First-principles data

Q: What does GGA-PBEsol give for tetragonal Pb3SnSe4 (P4/mmm)?
A: The volume is 27.9 Å³/atom.

Q: What does rVV10 give for monoclinic Sn5Cd3O8 (Cm) (+2.4% biaxial strain parallel to (001), zero out-of-plane strain)?
A: The energy relative to the unstrained cell is 8.294 meV/atom and the mean in-plane stress, positive in tension is 2.847 GPa.